First-principles data

With HSE06, we obtain for a (10-11)-oriented surface of Ta₂Nb₂C₃ (space group #166) (10.7-Å-thick slab) (remark: doubtful: the cells may differ in a second way, such as a distortion that only some of them made, so their differences needn't come from the stated change) a density of states within about 0.2 eV of the Fermi level of 0.292 states/eV per atom.

Calculations on a (101)-oriented surface of Pu₂Pd₂In (space group #127) (5.2-Å-thick slab) with PBEsol (remark: not the ground state) yield a density of states within about 0.2 eV of the Fermi level of 3.526 states/eV per atom, a spin polarisation near the Fermi level of 87.31 % and a largest spin moment on one atom of 5.034 μB.

With LDA, we obtain for the (100) surface of Fe5Pd7 (space group C2/m) (13.2 Å film) a density of states within about 0.2 eV of the Fermi level of 0.895 states/eV per atom, a spin polarisation near the Fermi level of -65.29 % and a largest spin moment on one atom of 3.209 μB.

With HISS, we obtain for a (110)-oriented surface of Ti₂Se (space group #12) (9.8-Å-thick slab) a density of states within about 0.2 eV of the Fermi level of 0.388 states/eV per atom.

With PBEsol, we obtain for a (100)-oriented surface of Mg₂Ru₂P (space group #127) (6.0-Å-thick slab) (remark: doubtful) a density of states within about 0.2 eV of the Fermi level of 0.580 states/eV per atom.

With HSEsol, we obtain for the (100) surface of ThZn4 (space group I4/mmm) (8.4 Å film) a density of states within about 0.2 eV of the Fermi level of 0.659 states/eV per atom.

With PBEsol, we obtain for a (100)-oriented surface of CoNi₂Al₄ (space group #12) (8.7-Å-thick slab) a density of states within about 0.2 eV of the Fermi level of 0.383 states/eV per atom.

With HISS+SOC, we obtain for a (100)-oriented surface of Ni₂GaGe₂ (space group #59) (4.0-Å-thick slab) a density of states within about 0.2 eV of the Fermi level of 0.355 states/eV per atom.